When GaP (F-43m) is measured, the band gap is 2.26 eV (cubic, 300 K). We ran r2SCAN meta-GGA on zinc-blende GaP (F-43m, no. 216) and found that its computed energy gap is 1.85 eV.
We ran PET-OMat-S (machine-learned potential) on diamond cubic Si and found that its relative energy ΔE (β-Sn structure = 0) is -308.3 meV/atom.